Calculated properties

tantalum monoarsenide in #43; PET-OMAD-S (machine-learned potential); atomic volume 17 Å^3/atom
Bi1 Sb1 Sc2 in #123; PET-OMAD-S (machine-learned potential); Hill shear modulus 36.22 GPa; Hill-averaged Young's modulus 92.22 GPa; highest zone-center phonon frequency of the computed cell 210.6 cm⁻¹; mixing energy relative to ScSb and ScBi in the Fm-3m structure 2.506 meV atom⁻¹; polycrystalline Poisson's ratio ν (Hill average) 0.273; longitudinal acoustic velocity (polycrystalline average) 4.096 km/s